Calculated properties

Al2AuCr (P4/mmm, No. 123) by r2SCAN => largest spin moment within a sphere 3.01 μB
RhPdGe (Pnma) by r2SCAN => states at the Fermi level per eV per atom of its element (Rh 4d) 0.65, states at the Fermi level per eV per atom of its element (Pd 4d) 0.28, states at the Fermi level per eV per atom of its element (Ge 4s) 0.046, states at the Fermi level per eV per atom of its element (Ge 4p) 0.32
AlCl5 (Cm, No. 8) by r2SCAN+rVV10 => electron density of states mass 1.6 m_e, effective density of conduction states at 300 K 5e+19 per cm³, distance to the next conduction band 1.31 eV, hole mass 1.8 m_e, hole density of states mass 6.5 m_e, effective density of valence states at 300 K 4.2e+20 per cm³
AlFe4La (Cmmm, No. 65) by r2SCAN => quadrupole coupling size (Al) 6.16 MHz, highest NQR line (Al) 1.82 MHz
V3SiC (Cmcm, No. 63) by r2SCAN => colour CIELAB (L*) 78, colour CIELAB (a*) 2, colour CIELAB (b*) 5, colour CIELAB (C*) 6
Rh2IrAl3 (P4/mmm) by r2SCAN => formation energy -1.13 eV per atom
Rh3Ti2Hf3 (P63/mcm, No. 193) by r2SCAN => field gradient Vzz (Hf) -6.15 ×10²¹ V/m², field gradient's asymmetry (Hf) 0.68, quadrupole coupling size (Hf) 501 MHz, highest NQR line (Hf) 102 MHz, field gradient Vzz (Ti) 2.47 ×10²¹ V/m², field gradient's asymmetry (Ti) 0.00
CsLi2O3H3 (P21/m, No. 11) by HSE06 => calculated least direct gap 6.15 eV, calculated band gap with spin-orbit coupling 6.14 eV
TiCaTlBr6 (C2/c, No. 15) by r2SCAN+U+rVV10 => mean electron effective mass 5.40 electron masses
USr2K2O6 (C2/m, No. 12) by r2SCAN => hole mass (along b) 7.1 m_e, hole mass (at 5° from a) 8.6 m_e, hole mass (at 5° from the normal to the ab plane) 35 m_e
Ir3MnZr2Si4 (P-4m2, No. 115) by r2SCAN => calculated band gap 0.00 eV
Cs3Sr2NpSe6 (C2/m) by r2SCAN+rVV10 => largest spin moment within a sphere 2.65 μB
Pt2LaBa (R-3m, No. 166) by r2SCAN => volume 29.6 Å³ per atom
OsNiAcO6 (P312, No. 149) by r2SCAN+U => net magnetic moment 0.00 μB per atom
SnZn4Ag3Ba2 (P-4m2, No. 115) by r2SCAN => volume 23.7 Å³ per atom
CuLaBaTe3 (P21/m, No. 11) by r2SCAN+SOC => valence spin splitting 0.00 meV, valence spin splitting coefficient α 0.00 eV Å, conduction spin splitting 0.00 meV, conduction spin splitting coefficient α 0.00 eV Å